| Compound | Symmetry | System | Method | Remark | Result |
|---|---|---|---|---|---|
| Al2GaCaAs (11-20) surface | #156 | 8.5-Å-thick slab | GGA-PBE | - | average nearest-neighbour interatomic distance 2.657 Å; vertical distance between the film's topmost and bottommost nuclei 7.208 Å; shortest interatomic distance 2.541 Å |
| sellaite (magnesium fluoride) | - | indium incorporated on the magnesium sublattice, 1 in every 8 substituted | GGA-PBE | doubtful: the moment doesn't fit the electron count, so bands are partly filled on this k-mesh | cell spin magnetic moment 0.631 Bohr magnetons; maximum spin magnetic moment on a single atom 0.281 Bohr magnetons |
| Sr3Ca2O5 | C2/m | (010) surface, 3.5 Å film | DFT-LDA | - | theoretical direct band gap 2.118 eV |
| GeSiO4 (001) surface | #4 | 14.1-Å-thick slab | PBE+D3(BJ) | - | ionisation energy 8.03 eV |
| magnesium metavanadate | #12 | - | GGA-PBEsol | - | shortest interatomic distance 1.627 Å |
| SiGe | #36 | - | GFN1-xTB (tight binding) | - | V/N 23.2 Å3/atom |
| BaZrGe2 | Pmn21 | (100) surface, 3.9 Å film | DFT-LDA | - | ionisation energy 2.98 eV |
| V4NbSi3 | #140 | - | r²SCAN | - | V/N 13.6 Å3/atom |